First-principles data

| formula | space group | functional | remark | ΔE_mix vs. I-42m ZnY2GeN4 and I-42m ZnIn2GeN4 [meV atom⁻¹] |
|---|---|---|---|---|
| monoclinic Zn2Y3InGe2N8 | C2 | TPSSh | doubtful: it includes the strain energy of another functional's geometry | -6.392 |